First-principles data

Crystal	Symmetry	Case	Theory	Remark	Result
BiSbAs₂	R3m	-	r2SCAN+rVV10	doubtful	average vF 4.937 10⁵ m/s
AlO (aluminium monoxide)	Immm	lattice parameters set to GaO values	GGA-PBEsol	-	average nearest-neighbor distance ⟨dNN⟩ 1.886 Å; average nearest-neighbor distance at the 4-coordinate Al site 1.978 Å
CaAl₂C₂	P-3m1	-	PET-MAD-S 1.6 (machine-learned potential)	-	G_VRH 106.3 GPa; Young's modulus (Voigt–Reuss–Hill average) 248.3 GPa; C11 289.8 GPa; C12 55.65 GPa; C13 51.46 GPa; C33 230.5 GPa
Ca2ZnO3	Immm	-	evGW0@r2SCAN	-	calculated band gap Eg 4.9 eV